compound & space group & theory & lattice constant a [Å] & cell length c [Å] & crystal density [g cm⁻³] & average nearest-neighbour interatomic distance [Å] \\
\hline
InAlLa$_{2}$Ca$_{4}$O$_{2}$ & I4/mmm, no. 139 & r2SCAN & 6.868 & 10.15 & 4.244 & 2.651 \\